First-principles data

Calculations on Hf2PdCu (P4/mmm) with PBEsol yield a lowest optical phonon at the zone centre (negative if imaginary) of 83.63 cm⁻¹.

With r2SCAN, we obtain for Fr2WOCl5 (I4mm) (+2% biaxial strain in the (001) plane) a lowest optical phonon at the zone centre (negative if imaginary) of 22.03 cm⁻¹.

With PET-MAD-S 1.6 (machine-learned potential), we obtain for RhAuCu4 (F-43m, cubic) a lowest optical phonon at the zone centre (negative if imaginary) of 47.20 cm⁻¹.

With HSE06+D3, we obtain for stibnite Sb2S3 (Pnma) (+1% uniaxial strain along [001]) a lowest optical phonon at the zone centre (negative if imaginary) of 18.54 cm⁻¹.

Calculations on Au7Pt (Fm-3m, cubic) with PBEsol yield a lowest optical phonon at the zone centre (negative if imaginary) of 60.15 cm⁻¹, an electron-phonon coupling constant λ of 0.139 and an electrons' mean free path at 300 K of 34.02 nm.

With PBEsol, we obtain for Y3Sc2InN6 (C2/m, monoclinic) (+3.6% strain applied along the [010] axis) a lowest optical phonon at the zone centre (negative if imaginary) of -165.5 cm⁻¹.

Calculations on Y3Al4Ge2 (P-62m, hexagonal) with PBEsol yield a lowest optical phonon at the zone centre (negative if imaginary) of 114.2 cm⁻¹, a resistivity from phonons at 300 K (in the basal plane) of 120.3 μΩ cm, a resistivity from phonons at 300 K (along c) of 53.60 μΩ cm, an electron-phonon coupling constant λ of 0.430 and an electrons' mean free path at 300 K of 4.048 nm.

Calculations on LaY5Al4 (P4/mmm) with PBEsol yield a lowest optical phonon at the zone centre (negative if imaginary) of 56.33 cm⁻¹.

Calculations on LiO (P42/mnm) with r2SCAN+D3(BJ)-ATM yield a lowest optical phonon at the zone centre (negative if imaginary) of 114.9 cm⁻¹, a mean electronic relative permittivity of 2.463, a long-wavelength refractive index (mean over directions) of 1.569 and a birefringence (extraordinary less ordinary index) of -0.142.

Calculations on MnGaF6 (R-3) with CHGNet 0.3.0 (machine-learned potential) yield a lowest optical phonon at the zone centre (negative if imaginary) of -363.9 cm⁻¹.

Calculations on In5P2AsBi2 (R3m) with PBEsol yield a lowest optical phonon at the zone centre (negative if imaginary) of 17.62 cm⁻¹.

With EAM (force field), we obtain for Zr2Co (I4/mmm, tetragonal) a lowest optical phonon at the zone centre (negative if imaginary) of 142.0 cm⁻¹.

With HSE06, we obtain for InBiTa2O8 (P-1, triclinic) ((001)-plane biaxial strain: +1.6%, cell clamped out of plane) a lowest optical phonon at the zone centre (negative if imaginary) of 44.55 cm⁻¹.

Calculations on R-Nb2O5 (C2/m) with HISS yield a lowest optical phonon at the zone centre (negative if imaginary) of 132.6 cm⁻¹.

With LDA, we obtain for Cd2OSe (P3m1, trigonal) (pressurized to 1 GPa) a lowest optical phonon at the zone centre (negative if imaginary) of 23.97 cm⁻¹.

With PBEsol, we obtain for Al2ZrO5 (Cmcm) (+0.5% biaxial strain in the (001) plane) a lowest optical phonon at the zone centre (negative if imaginary) of 81.69 cm⁻¹, a mean electronic relative permittivity of 3.708 and a long-wavelength refractive index (mean over directions) of 1.926.